Calculated properties

| Formula | Space group | Method | Volume [Å³ per atom] |
|---|---|---|---|
| In5PdS8 | F-43m, #216 | DFT-r2SCAN | 22.5 |